Simulation summary

Compound & Space group & Case & Method & Result \\
\hline
Mg2CdS2Se & Cmc2_1 & - & mTASK & hole effective mass mh* harmonically averaged over directions 0.935 m_0; median of the optical transition energies 9.085 eV \\
Ti6Ni7 & R-3m & (10-11) surface, film 4.0 angstroms in thickness & hybrid DFT (HSE06) & calculated E_gap 0.00 eV \\